DFT results

| compound | system | theory | remark | result |
|---|---|---|---|---|
| H2* → 2 H* on Ru(10-15) with 2.4 nm⁻² of preadsorbed Me-amd | 1.69 nm² cell, Me-amd: N,N'-dimethylacetamidinate | harmonic transition-state theory on r2SCAN+rVV10//rev-vdW-DF2 | the same calculation in rev-vdW-DF2 missed its lab check on clean surfaces' barriers | log10 of the backward rate constant in s⁻¹ (300 °C, per site at unit coverages) 5.2 |
| transfer of one hydrogen atom from NH3* to the surface, leaving NH2*, on Mo(321) initially covered with 2.4 Cp rings/nm² | in-plane cell area 1.67 nm² | harmonic transition-state theory on RPBE//rev-vdW-DF2 | the layer rearranges into a lower form than its reference; the layer has a lower arrangement that the search missed | log10 of the backward rate constant in s⁻¹ (300 °C, per site at unit coverages) -5.4 |
| the reaction Si2H6* → SiH3SiH2* + H* on Rh(111) precovered with 1.3 hfac per nm² | 1.57 nm² cell, hfac: hexafluoroacetylacetonate | harmonic transition-state theory on RPBE//rev-vdW-DF2 | no saddle was found on the path; further bonds break past the saddle | log10 of the backward rate constant in s⁻¹ (300 °C, per site at unit coverages) -6.0; log10 of the reaction probability per collision from the gas (300 °C, if the layer doesn't block it) -3.4 |
| the reaction AlH2(dmap)* → AlH2* + dmap* on Al/Cu-terminated θ-CuAl2(101) | dmap: 1-dimethylamino-2-propoxide | harmonic transition-state theory on rev-vdW-DF2 | this method missed its lab check on barriers; the barrier may be far too high, as the path may not begin at the reactant's lowest pose; DFT didn't follow the whole path | log10 of the backward rate constant in s⁻¹ (300 °C, per site at unit coverages) 7.1; log10 of the reaction probability per collision from the gas (300 °C) 0.0 |
| surface reaction SiH3Cl* → SiH2Cl* + H* on silicon-terminated tetragonal MoSi2(112) precovered with 1.8 C6H6/nm² | in-plane cell area 1.65 nm² | harmonic transition-state theory on optB88-vdW//rev-vdW-DF2 | the same calculation in rev-vdW-DF2 missed its lab check on clean surfaces' barriers; an adsorbed state may be short-lived; DFT didn't follow the whole path | log10 of the backward rate constant in s⁻¹ (300 °C, per site at unit coverages) 3.4 |